When the (111) AuCu3-type YbIn3 surface (slab thickness = 7.9 Å) is calculated with MVS, the WF is 3.73 eV. When a (001) film of ScPdIn2 (about 11 Å thick (on the ordered crystal's own axes), with Al for the outermost In) is calculated with optB88-vdW, the WF is 3.99 eV. We ran HSE06 on the (010) intermetallic MnFe4Ni surface in Amm2, #38 (slab thickness = 4.2 Å) (remark: doubtful) and found that its WF is 3.79 eV. When the (110) intermetallic Sc5Pd4Zn surface in P4/mmm, #123 (slab thickness = 9.2 Å) is calculated with HSE06, the WF is 3.59 eV.